compound  system  theory  Mayer bond index of the additional Cl–Al bond joining the two reactants  total Hirshfeld charge of the reactant 1 fragment [e]  fragment spin population of reactant 1
product adduct in the gas-phase ligand-exchange reaction of ReCl5 with AlH3 to give ReHCl4 and AlH2Cl  triplet state  ωB97X-D3(BJ)  0.80  -0.23  1.99